First-principles data

AMSET without the carriers' screening of phonons (r²SCAN's bands fitted to HSE06's, with spin-orbit coupling) gives InSe (indium(II) selenide) (space group P6_3mc, hexagonal) (temperature: 600, bands: hse06, carriers: electrons, doping: 19) an n-type Seebeck coefficient S (10¹⁹ cm⁻³, 600 K, AMSET) of -148 uV/K, a maximum n-type power factor at 600 K (AMSET) of 5.3 μW/(cm K²), a peak n-type thermoelectric power factor S²σ at 600 K along the most favorable axis, from AMSET of 5.7 μW/(cm K²), a thermoelectric power factor (PF) anisotropy ratio, best/worst axis, with electron doping optimised for the best axis (AMSET, T = 600 K) of 1.1 and a peak n-type ZT at 600 K with an assumed lattice thermal conductivity of 0.27.